Simulation summary

compound & case & functional & remark & activation energy for reaction out of the adsorbed state from the Arrhenius equation at 400 °C [eV] & log10(k/s⁻¹) from the adsorbed state at 400 °C & log10 of the reverse rate constant in s⁻¹ at 400 °C & lg of the reactive collision probability at the surface at 400 °C \\
\hline
amorphous SiO2 with 4.1 OH per nm² & reaction O-H* + MoO2Cl2 → O-MoO2Cl* + HCl at a full inhibitor layer of CF3COOH (bound by CF3COOH + OH* → C2O2F3* + H2O; 3.4 per nm²), 1.45 nm² cell, gas at 10 Pa & transition-state theory on optB88-vdW//r2SCAN+rVV10 & not checked against measurements; one patch of a glass that a learned potential made; the slab has a lower form; with estimated vibrations & 1.30 & 1.8 & 8.7 & -11.7 \\